Crystal, Case, Theory, Remark, eQV_zz/h for ³⁵Cl [MHz], Spin-up minus spin-down electron count in the atom's Voronoi cell [electrons]
baddeleyite (ZrO2), "pair made of a chlorine-on-oxygen substitution and hydrogen in an interstitial position, charge +1, spin 1/2, on the O site with 3 Zr at a mean 2.09 Å, about C1 symmetry, nucleus: Cl with 3 Zr at 2.44 to 2.64 Å and 4 O at 2.65 to 2.81 Å, part of the defect, 2.44 Å from the atom with the most spin", PBEsol on HSE06 geometries, this charge is never the stable one, 10.8, 0.018